Relaxed structures from a DFT study of a free-standing (-101) film of 4 cation layers cut from monoclinic (P21/c) Hf0.5Zr0.5O2; Hf and Zr in alternate planes, bare

They can include metastable forms, forms that only their symmetry keeps from distorting, and reference structures, such as a clean host or a free molecule. Many lattices were held, and may come from another functional. Learned potentials proposed many of the starting structures, and made any amorphous part.

A film (4 Hf, 16 O and 4 Zr atoms), relaxed in r2SCAN+rVV10:
24
Lattice="5.2088 0 0 0 6.7262 0 0 0 21.1" pbc="T T F"
O 2.81 4.569 6.995
O 1.383 1.068 7.512
O 3.908 1.342 7.866
Hf 2.705 6.358 7.852
Zr 2.496 2.86 8.026
O 0.542 3.139 8.691
O 1.266 5.831 9.187
Hf 0.2 1.083 9.387
O 3.946 6.179 9.522
O 3.093 3.784 9.706
O 2.146 1.431 10.132
Zr 5.053 4.394 10.051
O 4.751 2.312 10.973
Zr 2.448 6.08 11.052
O 0.485 6.683 11.393
O 1.344 4.292 11.579
Hf 2.805 2.663 11.714
O 3.871 4.64 11.913
O 3.145 0.606 12.414
Zr 5.101 0.887 13.073
O 1.303 2.404 13.235
Hf 0.102 4.114 13.249
O 3.988 2.679 13.59
O 0.208 5.904 14.105
